Simulation summary

We ran r2SCAN on Mo$_2$NbZrSiGe in P2$_1$ (superlattice period 2 + 2) and found that its density is 8.013 g/cm³, its mean distance to the nearest neighbour is 2.571 Å, its lattice constant a is 6.899 Å, its lattice constant b is 8.212 Å, its lattice constant c is 6.976 Å and its β of the conventional cell is 90.01 °.
When GaYGe in P2/m (superlattice period 1 + 1) is calculated with r2SCAN, the density is 5.846 g/cm³, the mean distance to the nearest neighbour is 2.633 Å, the lattice constant a is 6.261 Å, the lattice constant b is 4.028 Å, the lattice constant c is 10.69 Å and the β of the conventional cell is 103.0 °.
When CrTiLi$_2$Se$_4$ in P2/m is calculated with r2SCAN, the density is 4.733 g/cm³, the mean distance to the nearest neighbour is 2.619 Å, the lattice constant a is 6.467 Å, the lattice constant b is 3.711 Å, the lattice constant c is 6.632 Å and the β of the conventional cell is 108.7 °.
We ran r2SCAN on ordered BaMg$_2$Zn$_{0.5}$Cd$_{0.5}$Au in P4mm (superlattice period 1 + 1) and found that its density is 5.937 g/cm³, its mean distance to the nearest neighbour is 2.953 Å, its lattice constant a is 4.587 Å, its lattice constant c is 12.55 Å, its mean distance from Zn to its 5 nearest neighbours is 2.850 Å and its mean distance from Cd to its 5 nearest neighbours is 2.969 Å.